tetragonal ScInN2 (No. 123) by DFT (PBEsol) (remark: doubtful) => hole effective mass (harmonic mean over directions) 0.523 m₀
monoclinic PbSnCl4 (No. 12) by DFT-LDA (remark: doubtful) => hole effective mass (harmonic mean over directions) 2.975 m₀
rhombohedral LiInS2 (No. 160) by RPBE => hole effective mass (harmonic mean over directions) 0.846 m₀
trigonal InAlSb2 (No. 156), +2% [11-20] uniaxial strain, lateral dimensions fixed by r2SCAN meta-GGA => hole effective mass (harmonic mean over directions) 0.126 m₀, energy relative to the unstrained structure 3.419 meV atom⁻¹, uniaxial stress (tension positive) 1.663 GPa